crystal & space group & case & method & result \\
\hline
Co$_4$PdNi & Amm2 & - & DFT (r2SCAN) & density of states within about 0.2 eV of the Fermi level 0.873 states/eV per atom; spin polarisation near the Fermi level -69.16 %; largest spin moment on one atom 1.949 μB \\
SrMgSn2Se4 & Imma & Imma order with 46% unlike pairs & DFT (r2SCAN) & energy of formation -1.07 eV per atom \\